First-principles data

C₆H₇IN₂S (P1̄) was studied in r2SCAN+rVV10 shifted to the HSE06 gap, where its n(0) equals 1.99, its optical permittivity ε_opt equals 3.97, its real refractive index (589 nm) equals 2.16, its birefringence in the long-wavelength limit equals 0.375, its Δn(589 nm) equals 0.494 and its energy at which direct absorption first reaches 1 per micrometre equals 2.31 eV.

Within r2SCAN+rVV10 shifted to the HSE06 gap, C₆H₉N₂O₅P (Cc) is found to have a n(0) of 1.66, an optical permittivity ε_opt of 2.74, a real refractive index (589 nm) of 1.68, a birefringence in the long-wavelength limit of 0.229, a Δn(589 nm) of 0.251 and a reciprocal dispersive power of 33.